DFT results

| Formula | Symmetry | System | Theory | Result |
|---|---|---|---|---|
| CdZn₃Se₂STe | Cm | - | DFT-PBEsol | formation energy from the elements -0.55 eV per atom |
| BeAg₂GeTe₃Se | P1 | ε_biax = +3% in the (001) plane | SCAN | calculated lowest direct bandgap 0.644 eV |